Relaxed structures from a DFT study of the ligand transfer F* + Si(CH3)3(OCH3) → OCH3* + SiF(CH3)3, which hands OCH3 to a top Li atom (originally bonded to 5 F) on LiF(100)

They can include metastable forms and reference structures, such as a clean host or a free molecule. Learned potentials proposed many of the starting structures, and made any amorphous part.

A slab (C4F75H12Li75OSi), relaxed in r2SCAN+rVV10 with the first 60 atoms held:
168
Lattice="11.5842 0 0 -5.4514 10.2214 0 0 0 27.5" pbc="T T F"
F 0 0 6
F 2.726 0.682 6
F 5.452 1.363 6
F 8.177 2.044 6
F -0.681 2.726 6
F 2.045 3.407 6
F 4.77 4.088 6
F 7.496 4.77 6
F -1.363 5.451 6
F 1.363 6.133 6
F 4.089 6.814 6
F 6.814 7.496 6
F -2.044 8.177 6
F 0.682 8.859 6
F 3.407 9.54 6
Li 7.155 0.34 6.057
Li 9.881 1.022 6.057
Li 1.022 1.703 6.057
Li 3.748 2.385 6.057
Li 6.473 3.066 6.057
Li 9.199 3.748 6.058
Li 0.341 4.429 6.057
Li 3.066 5.111 6.057
Li 5.792 5.792 6.057
Li -3.066 6.473 6.057
Li -0.341 7.155 6.058
Li 2.385 7.836 6.057
Li 5.111 8.518 6.057
Li -3.748 9.199 6.057
Li -1.022 9.881 6.058
Li 0 0 7.998
F 7.155 0.341 8.009
Li 2.725 0.681 7.998
F 9.881 1.022 8.008
Li 5.451 1.363 7.999
F 1.023 1.704 8.008
Li 8.177 2.044 7.998
F 3.748 2.385 8.009
Li -0.682 2.725 7.998
F 6.474 3.067 8.008
Li 2.044 3.407 7.998
F 9.2 3.748 8.008
Li 4.77 4.088 7.998
F 0.341 4.429 8.008
Li 7.495 4.77 7.998
F 3.067 5.111 8.009
Li -1.363 5.451 7.998
F 5.793 5.792 8.008
Li 1.363 6.133 7.998
F -3.066 6.474 8.008
Li 4.088 6.814 7.998
F -0.34 7.155 8.008
Li 6.814 7.495 7.998
F 2.385 7.837 8.009
Li -2.045 8.177 7.998
F 5.111 8.518 8.008
Li 0.681 8.858 7.998
F -3.747 9.199 8.008
Li 3.407 9.54 7.998
F -1.022 9.881 8.008
F 0 0 9.995
Li 7.155 0.341 9.993
F 2.726 0.682 9.994
Li 9.88 1.021 9.993
F 5.452 1.362 9.996
Li 1.022 1.703 9.992
F 8.176 2.043 9.994
Li 3.751 2.389 9.994
F -0.681 2.725 9.994
Li 6.471 3.07 9.996
F 2.044 3.408 9.996
Li 9.196 3.749 9.994
F 4.77 4.089 9.996
Li 0.342 4.43 9.992
F 7.496 4.77 9.995
Li 3.071 5.112 9.997
F -1.361 5.452 9.993
Li 5.791 5.792 10.003
F 1.364 6.133 9.996
Li -3.07 6.473 9.993
F 4.089 6.814 9.997
Li -0.34 7.155 9.992
F 6.814 7.496 9.997
Li 2.39 7.834 9.997
F -2.043 8.178 9.993
Li 5.111 8.514 9.997
F 0.682 8.859 9.996
Li -3.75 9.196 9.995
F 3.407 9.541 9.995
Li -1.022 9.881 9.992
F 7.155 0.341 11.982
Li 2.725 0.681 11.981
F 9.88 1.022 11.98
Li 5.453 1.365 11.987
F 1.021 1.702 11.978
Li 8.177 2.045 11.985
F 3.748 2.385 11.978
Li -0.681 2.725 11.986
F 6.474 3.064 11.982
Li 2.046 3.409 11.985
F 9.203 3.746 11.975
Li 4.782 4.111 12.011
F 0.341 4.429 11.979
Li 7.475 4.78 12.003
F 3.066 5.11 11.985
Li -1.361 5.448 11.981
F 5.792 5.791 11.989
Li 1.367 6.135 11.988
F -3.061 6.474 11.975
Li 4.11 6.804 12.013
F -0.341 7.155 11.98
Li 6.8 7.477 12.006
F 2.384 7.838 11.98
Li -2.047 8.177 11.983
F 5.109 8.521 11.983
Li 0.683 8.859 11.987
F -3.746 9.202 11.976
Li 3.408 9.537 11.988
F -1.023 9.88 11.981
Li 6.131 10.217 11.986
Li 7.157 0.341 13.928
Li 9.879 1.021 13.925
Li 1.018 1.701 13.92
Li 3.746 2.379 13.905
Li 6.485 3.078 13.917
Li 9.204 3.744 13.911
Li 0.342 4.431 13.924
Li 3.07 5.123 13.928
Li -3.058 6.464 13.897
Li -0.337 7.155 13.923
Li 2.385 7.84 13.919
Li 5.109 8.513 13.931
Li -3.75 9.204 13.91
Li -1.022 9.877 13.924
F 0 0.004 13.992
F 2.727 0.681 13.991
F 5.45 1.362 13.992
F 8.178 2.043 13.996
F -0.683 2.726 13.99
F 2.04 3.399 13.986
F 4.763 4.07 14.006
F 7.521 4.757 13.976
F -1.36 5.45 13.995
F 1.359 6.135 13.988
F 4.072 6.826 13.996
F 6.825 7.517 13.977
F -2.045 8.175 13.997
F 0.68 8.859 13.993
F 3.405 9.544 13.994
Li 5.794 5.799 14.186
H 2.997 4.189 16.048
H 7.614 6.965 16.115
H 5.476 2.569 16.218
O 5.977 5.761 16.321
H 3.124 5.936 16.332
H 7.995 5.27 16.502
C 7.309 6.099 16.701
C 3.293 4.95 16.772
C 5.673 3.011 17.197
Si 5.065 4.771 17.312
H 6.749 2.949 17.384
H 2.621 4.855 17.628
H 7.363 6.365 17.76
H 5.179 2.384 17.943
C 5.244 5.36 19.079
H 5.016 6.425 19.17
H 6.242 5.193 19.488
H 4.54 4.818 19.715

A slab (C4F75H12Li75OSi), relaxed in r2SCAN+rVV10 with the first 60 atoms held:
168
Lattice="11.5842 0 0 -5.4514 10.2214 0 0 0 27.5" pbc="T T F"
F 0 0 6
F 2.726 0.682 6
F 5.452 1.363 6
F 8.177 2.044 6
F -0.681 2.726 6
F 2.045 3.407 6
F 4.77 4.088 6
F 7.496 4.77 6
F -1.363 5.451 6
F 1.363 6.133 6
F 4.089 6.814 6
F 6.814 7.496 6
F -2.044 8.177 6
F 0.682 8.859 6
F 3.407 9.54 6
Li 7.155 0.34 6.057
Li 9.881 1.022 6.057
Li 1.022 1.703 6.057
Li 3.748 2.385 6.057
Li 6.473 3.066 6.057
Li 9.199 3.748 6.058
Li 0.341 4.429 6.057
Li 3.066 5.111 6.057
Li 5.792 5.792 6.057
Li -3.066 6.473 6.057
Li -0.341 7.155 6.058
Li 2.385 7.836 6.057
Li 5.111 8.518 6.057
Li -3.748 9.199 6.057
Li -1.022 9.881 6.058
Li 0 0 7.998
F 7.155 0.341 8.009
Li 2.725 0.681 7.998
F 9.881 1.022 8.008
Li 5.451 1.363 7.999
F 1.023 1.704 8.008
Li 8.177 2.044 7.998
F 3.748 2.385 8.009
Li -0.682 2.725 7.998
F 6.474 3.067 8.008
Li 2.044 3.407 7.998
F 9.2 3.748 8.008
Li 4.77 4.088 7.998
F 0.341 4.429 8.008
Li 7.495 4.77 7.998
F 3.067 5.111 8.009
Li -1.363 5.451 7.998
F 5.793 5.792 8.008
Li 1.363 6.133 7.998
F -3.066 6.474 8.008
Li 4.088 6.814 7.998
F -0.34 7.155 8.008
Li 6.814 7.495 7.998
F 2.385 7.837 8.009
Li -2.045 8.177 7.998
F 5.111 8.518 8.008
Li 0.681 8.858 7.998
F -3.747 9.199 8.008
Li 3.407 9.54 7.998
F -1.022 9.881 8.008
F 0 0 9.995
Li 7.155 0.341 9.99
F 2.725 0.681 9.993
Li 9.881 1.022 9.991
F 5.451 1.362 9.992
Li 1.023 1.703 9.991
F 8.178 2.044 9.993
Li 3.749 2.388 9.994
F -0.681 2.726 9.993
Li 6.473 3.07 9.993
F 2.044 3.407 9.994
Li 9.196 3.75 9.994
F 4.77 4.089 9.995
Li 0.341 4.43 9.992
F 7.496 4.771 9.995
Li 3.07 5.112 9.994
F -1.362 5.452 9.994
Li 5.793 5.793 10.001
F 1.362 6.133 9.993
Li -3.07 6.473 9.995
F 4.089 6.814 9.996
Li -0.341 7.155 9.992
F 6.815 7.496 9.995
Li 2.389 7.834 9.994
F -2.043 8.177 9.994
Li 5.113 8.513 9.995
F 0.682 8.859 9.993
Li -3.75 9.195 9.995
F 3.408 9.54 9.994
Li -1.024 9.88 9.99
Li 0.002 -0.001 11.986
F 7.154 0.342 11.977
Li 2.724 0.68 11.984
F 9.88 1.023 11.979
Li 5.448 1.363 11.98
F 1.022 1.705 11.978
Li 8.179 2.046 11.982
F 3.745 2.381 11.974
Li -0.68 2.726 11.985
F 6.474 3.061 11.974
Li 2.046 3.407 11.984
F 9.202 3.746 11.976
Li 4.781 4.109 12.001
F 0.341 4.43 11.98
Li 7.477 4.785 12.003
F 3.063 5.111 11.979
Li -1.365 5.452 11.988
F 5.792 5.794 11.986
Li 1.364 6.132 11.985
F -3.063 6.475 11.982
Li 4.11 6.802 12.007
F -0.34 7.155 11.979
Li 6.806 7.475 12.008
F 2.384 7.837 11.976
Li -2.047 8.175 11.987
F 5.111 8.52 11.983
Li 0.68 8.859 11.983
F -3.746 9.2 11.978
Li 3.408 9.539 11.982
F -1.022 9.88 11.979
Li 7.152 0.343 13.923
Li 9.883 1.023 13.927
Li 1.02 1.704 13.926
Li 3.743 2.38 13.911
Li 6.465 3.06 13.897
Li 9.205 3.748 13.915
Li 0.342 4.429 13.93
Li 3.076 5.101 13.917
Li -3.072 6.475 13.934
Li -0.344 7.154 13.927
Li 2.379 7.841 13.905
Li 5.127 8.517 13.919
Li -3.745 9.201 13.922
Li -1.022 9.879 13.926
F 0.002 0.007 13.988
F 2.725 0.681 13.992
F 5.451 1.36 13.994
F 8.174 2.045 13.997
F -0.683 2.726 13.991
F 2.041 3.405 13.995
F 4.755 4.064 13.976
F 7.515 4.759 13.981
F -1.358 5.452 13.994
F 1.363 6.134 13.994
F 4.07 6.823 14.002
F 6.826 7.515 13.997
F -2.039 8.18 13.993
F 0.682 8.858 13.992
F 3.4 9.545 13.986
Li 5.796 5.796 14.184
H 4.211 8.588 16.017
H 6.94 3.973 16.124
H 2.57 6.137 16.232
O 5.751 5.621 16.325
H 5.947 8.498 16.365
H 5.242 3.609 16.518
C 6.078 4.288 16.711
C 4.95 8.312 16.771
C 3.009 5.949 17.214
Si 4.773 6.544 17.32
H 2.933 4.878 17.418
H 4.808 8.989 17.617
H 6.346 4.238 17.769
H 2.388 6.463 17.952
C 5.368 6.368 19.083
H 6.436 6.583 19.17
H 5.189 5.374 19.497
H 4.837 7.081 19.719

A slab (C4F75H12Li75OSi), relaxed in r2SCAN+rVV10 with the first 60 atoms held:
168
Lattice="11.5842 0 0 -5.4514 10.2214 0 0 0 27.5" pbc="T T F"
F 0 0 6
F 2.726 0.682 6
F 5.452 1.363 6
F 8.177 2.044 6
F -0.681 2.726 6
F 2.045 3.407 6
F 4.77 4.088 6
F 7.496 4.77 6
F -1.363 5.451 6
F 1.363 6.133 6
F 4.089 6.814 6
F 6.814 7.496 6
F -2.044 8.177 6
F 0.682 8.859 6
F 3.407 9.54 6
Li 7.155 0.34 6.057
Li 9.881 1.022 6.057
Li 1.022 1.703 6.057
Li 3.748 2.385 6.057
Li 6.473 3.066 6.057
Li 9.199 3.748 6.058
Li 0.341 4.429 6.057
Li 3.066 5.111 6.057
Li 5.792 5.792 6.057
Li -3.066 6.473 6.057
Li -0.341 7.155 6.058
Li 2.385 7.836 6.057
Li 5.111 8.518 6.057
Li -3.748 9.199 6.057
Li -1.022 9.881 6.058
Li 0 0 7.998
F 7.155 0.341 8.009
Li 2.725 0.681 7.998
F 9.881 1.022 8.008
Li 5.451 1.363 7.999
F 1.023 1.704 8.008
Li 8.177 2.044 7.998
F 3.748 2.385 8.009
Li -0.682 2.725 7.998
F 6.474 3.067 8.008
Li 2.044 3.407 7.998
F 9.2 3.748 8.008
Li 4.77 4.088 7.998
F 0.341 4.429 8.008
Li 7.495 4.77 7.998
F 3.067 5.111 8.009
Li -1.363 5.451 7.998
F 5.793 5.792 8.008
Li 1.363 6.133 7.998
F -3.066 6.474 8.008
Li 4.088 6.814 7.998
F -0.34 7.155 8.008
Li 6.814 7.495 7.998
F 2.385 7.837 8.009
Li -2.045 8.177 7.998
F 5.111 8.518 8.008
Li 0.681 8.858 7.998
F -3.747 9.199 8.008
Li 3.407 9.54 7.998
F -1.022 9.881 8.008
F 0.001 0 9.993
Li 7.154 0.344 9.992
F 2.725 0.682 9.994
Li 9.878 1.024 9.995
F 5.451 1.363 9.993
Li 1.022 1.704 9.993
F 8.178 2.045 9.993
Li 3.751 2.386 9.994
F -0.68 2.726 9.994
Li 6.474 3.067 10
F 2.044 3.407 9.994
Li 9.197 3.747 9.995
F 4.77 4.088 9.995
Li 0.341 4.429 9.993
F 7.496 4.77 9.994
Li 3.07 5.108 9.995
F -1.362 5.452 9.994
Li 5.793 5.788 9.993
F 1.363 6.132 9.993
Li -3.068 6.47 9.994
F 4.088 6.815 9.993
Li -0.342 7.155 9.991
F 6.814 7.497 9.993
Li 2.384 7.836 9.991
F -2.044 8.178 9.993
Li 5.112 8.518 9.991
F 0.681 8.857 9.992
Li -3.748 9.199 9.992
F 3.408 9.539 9.993
Li -1.021 9.885 9.995
Li 0 0.001 11.987
F 7.154 0.335 11.971
Li 2.726 0.683 11.988
F 9.884 1.021 11.977
Li 5.463 1.385 12.003
F 1.022 1.704 11.982
Li 8.162 2.059 12
F 3.746 2.383 11.981
Li -0.684 2.726 11.988
F 6.474 3.067 11.982
Li 2.047 3.407 11.987
F 9.205 3.75 11.979
Li 4.79 4.073 12.003
F 0.342 4.429 11.981
Li 7.487 4.75 12.002
F 3.065 5.111 11.978
Li -1.365 5.45 11.987
F 5.79 5.796 11.975
Li 1.362 6.131 11.986
F -3.065 6.477 11.976
Li 4.086 6.813 11.983
F -0.34 7.155 11.98
Li 6.816 7.495 11.985
F 2.384 7.835 11.978
Li -2.045 8.177 11.984
F 5.111 8.517 11.979
Li 0.678 8.858 11.982
F -3.749 9.2 11.981
Li 3.409 9.542 11.981
F -1.023 9.879 11.977
Li 7.149 0.343 13.887
Li 9.885 1.027 13.924
Li 1.022 1.705 13.93
Li 3.756 2.384 13.924
Li 9.191 3.747 13.932
Li 0.338 4.429 13.928
Li 3.063 5.109 13.917
Li 5.785 5.792 13.897
Li -3.064 6.476 13.917
Li -0.341 7.154 13.928
Li 2.383 7.834 13.924
Li 5.11 8.518 13.926
Li -3.75 9.2 13.929
Li -1.032 9.878 13.915
F 11.582 0 13.994
F 2.724 0.681 13.993
F 5.451 1.346 13.989
F 8.191 2.032 13.968
F -0.68 2.727 14
F 2.044 3.407 13.998
F 4.756 4.094 13.991
F 7.507 4.793 13.978
F -1.359 5.454 13.995
F 1.364 6.134 13.993
F 4.088 6.814 13.994
F 6.811 7.496 13.995
F -2.045 8.178 13.991
F 0.681 8.86 13.997
F 3.403 9.535 13.986
Li 6.498 3.062 14.172
H 8.36 0.459 16.085
H 6.484 5.209 16.17
H 5.39 0.212 16.271
O 6.599 3.177 16.356
H 4.939 4.414 16.547
C 6.013 4.414 16.75
H 9.208 1.786 16.882
C 8.403 1.055 16.998
C 5.37 0.705 17.245
H 4.406 1.211 17.344
Si 6.794 1.896 17.409
H 8.679 0.379 17.812
H 6.182 4.619 17.809
H -0.031 10.152 18.014
C 6.873 2.535 19.164
H 7.659 3.283 19.295
H 5.93 2.972 19.501
H 7.1 1.702 19.834

A slab (CF74H3Li75O), relaxed in r2SCAN+rVV10 with the first 60 atoms held:
154
Lattice="11.5842 0 0 -5.4514 10.2214 0 0 0 27.5" pbc="T T F"
F 0 0 6
F 2.726 0.682 6
F 5.452 1.363 6
F 8.177 2.044 6
F -0.681 2.726 6
F 2.045 3.407 6
F 4.77 4.088 6
F 7.496 4.77 6
F -1.363 5.451 6
F 1.363 6.133 6
F 4.089 6.814 6
F 6.814 7.496 6
F -2.044 8.177 6
F 0.682 8.859 6
F 3.407 9.54 6
Li 7.155 0.34 6.057
Li 9.881 1.022 6.057
Li 1.022 1.703 6.057
Li 3.748 2.385 6.057
Li 6.473 3.066 6.057
Li 9.199 3.748 6.058
Li 0.341 4.429 6.057
Li 3.066 5.111 6.057
Li 5.792 5.792 6.057
Li -3.066 6.473 6.057
Li -0.341 7.155 6.058
Li 2.385 7.836 6.057
Li 5.111 8.518 6.057
Li -3.748 9.199 6.057
Li -1.022 9.881 6.058
Li 0 0 7.998
F 7.155 0.341 8.009
Li 2.725 0.681 7.998
F 9.881 1.022 8.008
Li 5.451 1.363 7.999
F 1.023 1.704 8.008
Li 8.177 2.044 7.998
F 3.748 2.385 8.009
Li -0.682 2.725 7.998
F 6.474 3.067 8.008
Li 2.044 3.407 7.998
F 9.2 3.748 8.008
Li 4.77 4.088 7.998
F 0.341 4.429 8.008
Li 7.495 4.77 7.998
F 3.067 5.111 8.009
Li -1.363 5.451 7.998
F 5.793 5.792 8.008
Li 1.363 6.133 7.998
F -3.066 6.474 8.008
Li 4.088 6.814 7.998
F -0.34 7.155 8.008
Li 6.814 7.495 7.998
F 2.385 7.837 8.009
Li -2.045 8.177 7.998
F 5.111 8.518 8.008
Li 0.681 8.858 7.998
F -3.747 9.199 8.008
Li 3.407 9.54 7.998
F -1.022 9.881 8.008
F 4.762 4.076 9.949
F 0.005 0.002 9.999
Li 7.156 0.339 9.992
F 2.729 0.69 10.002
Li 9.893 1.017 9.993
F 5.449 1.369 9.998
Li 1.019 1.703 10.001
F 8.179 2.043 9.999
Li 3.742 2.376 9.975
F -0.676 2.729 10.004
Li 6.499 3.072 9.98
F 2.054 3.412 10.003
Li 9.193 3.764 10.01
Li 0.334 4.429 10.001
F 7.497 4.757 9.986
Li 3.061 5.131 9.976
F -1.358 5.448 10.002
Li 5.811 5.814 9.981
F 1.363 6.131 9.999
Li -3.079 6.466 10.014
F 4.078 6.809 9.986
Li -0.357 7.158 9.996
F 6.813 7.496 9.985
Li 2.396 7.836 10.001
F -2.044 8.182 9.997
Li 5.114 8.501 10.005
F 0.68 8.865 9.997
Li -3.758 9.177 10.002
F 3.403 9.543 9.995
Li -1.027 9.874 9.998
Li 4.806 4.13 11.794
F 5.767 5.751 11.909
F 7.149 0.357 11.992
Li 2.701 0.637 11.969
F 9.896 1.018 11.972
Li 5.449 1.376 11.977
F 1.05 1.72 12.002
Li 8.221 2.038 11.963
F 3.773 2.429 12.017
Li -0.674 2.733 12.001
F 6.443 3.063 11.999
Li 2.062 3.421 11.992
F 9.197 3.739 12.01
F 0.368 4.43 11.997
F 3.099 5.099 12.017
Li -1.41 5.466 12.017
Li 1.333 6.159 11.959
F -3.073 6.461 11.974
F -0.346 7.171 11.975
F 2.371 7.835 11.983
Li -2.088 8.139 12.019
F 5.088 8.505 11.974
Li 0.673 8.871 11.979
F -3.746 9.2 11.978
Li 3.417 9.524 11.981
F -1.02 9.913 11.999
Li 6.134 10.186 12
Li 7.456 4.831 12.094
Li 4.149 6.784 12.06
Li 6.807 7.421 12.066
Li 7.21 0.298 13.934
Li 9.908 0.995 13.934
Li 0.978 1.656 13.947
Li 3.622 2.191 13.905
Li 6.685 2.914 13.898
Li 0.311 4.445 13.945
Li 2.885 5.284 13.918
Li -0.319 7.187 13.919
F 6.752 7.595 13.944
Li 2.38 7.87 13.938
Li 5.082 8.468 13.938
F 11.566 0.02 13.983
F 2.692 0.644 13.995
F 5.406 1.507 14.037
F 8.239 1.973 13.988
F -0.631 2.738 14.001
F 2.214 3.469 14.044
Li 9.211 3.773 13.995
F 7.385 4.606 14.022
F -1.326 5.437 13.984
F 1.298 6.171 13.981
F -1.987 8.201 13.999
F 0.688 8.91 13.992
Li -3.777 9.159 13.978
F 3.41 9.523 13.979
Li -1.028 9.85 13.951
F 3.985 6.787 14.051
Li -2.777 6.541 14.458
Li 6.611 6.055 14.947
O 7.965 6.363 16.087
H -3.96 8.364 16.589
C -3.479 7.425 16.955
H -2.422 7.692 17.15
H 7.656 7.235 17.946

A slab (C4F75H12Li75OSi), relaxed in r2SCAN+rVV10 with the first 60 atoms held:
168
Lattice="11.5842 0 0 -5.4514 10.2214 0 0 0 27.5" pbc="T T F"
F 0 0 6
F 2.726 0.682 6
F 5.452 1.363 6
F 8.177 2.044 6
F -0.681 2.726 6
F 2.045 3.407 6
F 4.77 4.088 6
F 7.496 4.77 6
F -1.363 5.451 6
F 1.363 6.133 6
F 4.089 6.814 6
F 6.814 7.496 6
F -2.044 8.177 6
F 0.682 8.859 6
F 3.407 9.54 6
Li 7.155 0.34 6.057
Li 9.881 1.022 6.057
Li 1.022 1.703 6.057
Li 3.748 2.385 6.057
Li 6.473 3.066 6.057
Li 9.199 3.748 6.058
Li 0.341 4.429 6.057
Li 3.066 5.111 6.057
Li 5.792 5.792 6.057
Li -3.066 6.473 6.057
Li -0.341 7.155 6.058
Li 2.385 7.836 6.057
Li 5.111 8.518 6.057
Li -3.748 9.199 6.057
Li -1.022 9.881 6.058
Li 0 0 7.998
F 7.155 0.341 8.009
Li 2.725 0.681 7.998
F 9.881 1.022 8.008
Li 5.451 1.363 7.999
F 1.023 1.704 8.008
Li 8.177 2.044 7.998
F 3.748 2.385 8.009
Li -0.682 2.725 7.998
F 6.474 3.067 8.008
Li 2.044 3.407 7.998
F 9.2 3.748 8.008
Li 4.77 4.088 7.998
F 0.341 4.429 8.008
Li 7.495 4.77 7.998
F 3.067 5.111 8.009
Li -1.363 5.451 7.998
F 5.793 5.792 8.008
Li 1.363 6.133 7.998
F -3.066 6.474 8.008
Li 4.088 6.814 7.998
F -0.34 7.155 8.008
Li 6.814 7.495 7.998
F 2.385 7.837 8.009
Li -2.045 8.177 7.998
F 5.111 8.518 8.008
Li 0.681 8.858 7.998
F -3.747 9.199 8.008
Li 3.407 9.54 7.998
F -1.022 9.881 8.008
F 0 0 9.994
Li 7.156 0.341 9.992
F 2.725 0.681 9.992
Li 9.881 1.022 9.992
F 5.452 1.362 9.993
Li 1.023 1.702 9.99
F 8.177 2.044 9.993
Li 3.75 2.388 9.993
F -0.681 2.726 9.993
Li 6.474 3.07 9.994
F 2.044 3.406 9.992
Li 9.195 3.75 9.994
F 4.771 4.089 9.994
Li 0.341 4.429 9.99
F 7.496 4.771 9.995
Li 3.07 5.112 9.993
F -1.363 5.452 9.994
Li 5.793 5.793 10.001
F 1.362 6.133 9.992
Li -3.071 6.473 9.995
F 4.089 6.815 9.994
Li -0.341 7.155 9.991
F 6.815 7.496 9.995
Li 2.389 7.835 9.994
F -2.044 8.177 9.994
Li 5.112 8.515 9.995
F 0.682 8.859 9.993
Li -3.75 9.195 9.995
F 3.408 9.541 9.994
Li -1.023 9.881 9.991
F 7.155 0.341 11.98
Li 2.725 0.68 11.983
F 9.881 1.024 11.979
Li 5.451 1.364 11.984
F 1.022 1.704 11.978
Li 8.176 2.045 11.984
F 3.746 2.381 11.974
Li -0.68 2.724 11.983
F 6.476 3.063 11.979
Li 2.046 3.404 11.98
F 9.2 3.747 11.976
Li 4.783 4.108 12.001
F 0.342 4.429 11.977
Li 7.475 4.783 12.007
F 3.062 5.109 11.974
Li -1.364 5.452 11.982
F 5.794 5.792 11.986
Li 1.364 6.135 11.983
F -3.064 6.474 11.983
Li 4.111 6.805 12.004
F -0.339 7.155 11.979
Li 6.801 7.478 12.008
F 2.383 7.838 11.976
Li -2.046 8.178 11.986
F 5.111 8.522 11.982
Li 0.682 8.859 11.984
F -3.747 9.201 11.978
Li 3.409 9.538 11.987
F -1.021 9.881 11.977
Li 6.133 10.218 11.987
Li 7.155 0.341 13.929
Li 9.882 1.019 13.927
Li 1.021 1.703 13.925
Li 3.746 2.379 13.911
Li 6.461 3.07 13.916
Li 9.206 3.744 13.905
Li 0.345 4.428 13.923
Li 3.066 5.1 13.897
Li -3.073 6.487 13.921
Li -0.34 7.157 13.926
Li 2.383 7.842 13.915
Li 5.115 8.514 13.934
Li -3.747 9.204 13.921
Li -1.02 9.88 13.925
F 0.001 0.006 13.993
F 2.726 0.682 13.991
F 5.452 1.359 13.994
F 8.178 2.045 13.994
F -0.682 2.727 13.993
F 2.042 3.406 13.994
F 4.755 4.063 13.975
F 7.512 4.758 14.003
F -1.354 5.447 13.987
F 1.366 6.131 13.997
F 4.07 6.827 13.981
F 6.826 7.515 13.997
F -2.039 8.182 13.988
F 0.683 8.857 13.991
F 3.406 9.544 13.994
Li 5.793 5.797 14.185
H -2.575 5.717 16.029
H 3.641 5.944 16.12
H 7.611 3.106 16.225
O 5.655 5.669 16.324
H -3.501 7.195 16.35
H 4.117 4.274 16.513
C 4.325 5.33 16.707
C -3.182 6.239 16.771
C 7.242 3.404 17.208
Si 6.93 5.24 17.316
H 6.335 2.829 17.416
H -2.532 6.455 17.621
H 4.152 5.543 17.765
H 7.992 3.099 17.944
C 6.494 5.681 19.08
H 6.188 6.726 19.167
H 5.696 5.06 19.491
H 7.371 5.541 19.718
